First-principles data

When a free-standing (001) film of 6 cation layers cut from tetragonal (P42/nmc) Hf0.5Zr0.5O2 (indexed on a 3.6 × 3.6 × 5.2 Å cell, Hf and Zr in alternate planes, with 1 HF taken up on each face per 26 Å² cell) is calculated with r2SCAN+rVV10 (remark: not checked against measurements; the film left that phase as it relaxed, and what it became depends on the search; sensitive to the arrangement of H), the d_1,2 (cation layers numbered from the higher-E$_{vac}$ surface) is 2.665 Å, the d_2,3 (cation layers numbered from the higher-E$_{vac}$ surface) is 2.675 Å, the d_3,4 (cation layers numbered from the higher-E$_{vac}$ surface) is 2.662 Å, the d_4,5 (cation layers numbered from the higher-E$_{vac}$ surface) is 2.675 Å and the d_5,6 (cation layers numbered from the higher-E$_{vac}$ surface) is 2.654 Å.
We ran HSE06 ΔSCF on r2SCAN+rVV10 geometries on a Si atom (in Cl5Si2; bonded to 2 Cl and Si, and to 2 O of the surface) of the adsorbed product of the step O-H* + Si2Cl6 → O-Si(SiCl3)Cl2* + HCl (SiCl3 = trichlorosilyl) on OH-terminated bixbyite In$_2$O$_3$(111) with a bridging OH density of 3.4 nm⁻² (coverage 0.56 per nm²) (remark: not checked against measurements; the product may have lower forms) and found that its Si 2p3/2 core-level shift (CLS) from the line of Si with bonds to 3 Cl and to Si in gas-phase Si$_2$Cl$_6$ is -2.59 eV.
We ran r2SCAN+rVV10 on the reaction Si-Si + H2S → Si-SH + H-Si of one molecule with one Si-Si bond in a-SiC:H with 42 at.% H (modeled as Si$_{40}$C$_{44}$H$_{60}$) (at one 2.4 Å bond picked for a low transition state, with the attacked Si bonded to 3 C and 1 Si, and the leaving Si to 3 C and 1 Si at angles of 96°, 101° and 118° to the bond) (remark: the glass is a bond-switching model) and found that its zero-point energy correction to the pre-reaction complex energy (relative to the free gas and the empty glass) is 0.06 eV.
When the reaction Si-O + HCl → Si-Cl + H-O of one molecule with one Si-O bond in Al$_2$SiO$_5$ glass (at the bond with the lowest transition state found) is calculated with rev-vdW-DF2 on r2SCAN+rVV10 geometries (remark: barely checked against measurements; a learned potential made the glass; probably about 0.2 eV too low, to judge by coupled cluster on molecules; the search is unsure in glasses with a metal; the molecule may have easier ways to react; the attacked bond doesn't fully break), the activation barrier ΔE‡ referenced to the molecule's most stable precursor state at the bond is 0.60 eV.
When the gas-phase protolysis Co(tmeda)Cl2 + HN(CH3)2 → Co(N(CH3)2)(tmeda)Cl + HCl (tmeda: tetramethylethylenediamine) is calculated with collision-limit rate theory on ωB97M-V//ωB97X-D3(BJ) (remark: this method missed its lab check on rates; no saddle was found, and the real rate may be far lower), the upper-bound log₁₀[k$_∞$(100 °C)/(cm³ molec⁻¹ s⁻¹)] is -29.3, the upper-bound log₁₀[k$_∞$(200 °C)/(cm³ molec⁻¹ s⁻¹)] is -25.4, the upper-bound log₁₀[k$_∞$(300 °C)/(cm³ molec⁻¹ s⁻¹)] is -22.7 and the upper-bound log₁₀[k$_∞$(400 °C)/(cm³ molec⁻¹ s⁻¹)] is -20.9.
We ran G0W0@ωB97X-D3(BJ)//ωB97X-D3(BJ) on gaseous nPrSH (name: 1-propanethiol) and found that its ionization energy of occupied level 7, counted from the highest, degenerate levels grouped is 15.0 eV, its ionization energy of occupied level 8, counted from the highest, degenerate levels grouped is 15.9 eV and its ionization energy of occupied level 9, counted from the highest, degenerate levels grouped is 19.6 eV.
When the band of the bend of CH bonded to two C and Hf (mixed with the C-C stretch of CH bonded to two C and Hf; antisymmetric deformation of CH3 bonded to N; the highest in wavenumber of 6 such; 2 modes per cell) at the reacting site after the step HfCp(NMe2)3 → Hf(C5H5)(NMe2)2* + NMe2* on bare p(2x2) Si(100) slab with buckled Si–Si dimers (1.2 nm² cell) is calculated with DFT (PBEsol) (remark: not checked against measurements; the product may have lower forms), the infrared intensity I$_⊥$ (per cell, field perpendicular to the surface plane) is 0.3 km/mol.
We ran rev-vdW-DF2 on an ordered monolayer of the sulfonic acid C10H5F17O3S (R-SO3H → RSO3* + ½ H2, R = 1H,1H,2H,2H-perfluorodecyl) on clean Mo(110) (2.38 molecules per nm², 1 per cell) (remark: this kind of calculation missed its lab check) and found that its coating thickness t (highest atom of the surface before coating to highest atom of the monolayer, H ignored) is 11.7 Å.
We ran rev-vdW-DF2//r2SCAN+rVV10 on the etch step (*Ge)GeH2(OH) + HF(g) → *GeH + GeH2F(OH)(g) (HF breaking the last Ge-Ge back bond) on H-terminated Ge(111) (one H per surface Ge atom) (1.25 nm² cell) (remark: not checked against measurements) and found that its reactant adsorption energy (negative if bound) is -0.52 eV, its energy of the separated products relative to the separated reactants is -0.04 eV, its energy change on forming the adsorbed products from the separated reactants is -0.23 eV and its E$_{des}$ of the gaseous product is 0.20 eV.
We ran DFT (r2SCAN) on an O atom (bonded to 4 Zn; 3.19 Å from the defect) at interstitial H (charge +1; as a hydroxyl; nearest metals Zn at 2.4 Å, Zn at 2.5 Å, Zn at 2.6 Å, Zn at 2.8 Å and Zn at 2.8 Å) in amorphous oxide of Ga and Zn in the atomic ratio 1:5 (remark: such values missed their lab check; a learned potential made the glass) and found that its ¹⁷O NMR quadrupolar coupling parameter C_Q is 1.83 MHz and its EFG asymmetry parameter η is 0.86.
When gaseous dmap (name: 1-dimethylamino-2-propoxyl radical) is calculated with G0W0@ωB97X-D3(BJ)//ωB97X-D3(BJ) (remark: not checked against measurements), the ionization energy of occupied level 13, counted from the highest, degenerate levels grouped is 14.6 eV, the ionization energy of occupied level 14, counted from the highest, degenerate levels grouped is 14.8 eV, the ionization energy of occupied level 15, counted from the highest, degenerate levels grouped is 15.4 eV, the ionization energy of occupied level 16, counted from the highest, degenerate levels grouped is 15.8 eV, the ionization energy of occupied level 17, counted from the highest, degenerate levels grouped is 16.3 eV and the ionization energy of occupied level 18, counted from the highest, degenerate levels grouped is 16.6 eV.
When an extra Tl atom in amorphous Al2O3 (charge +3, Fermi level at mid-gap, mean over cells' lowest sites) is calculated with DD-PBE0 on r2SCAN geometries (remark: not checked against measurements; a learned potential made the glass), the solution energy (atomic Tl reference) is 1.82 eV.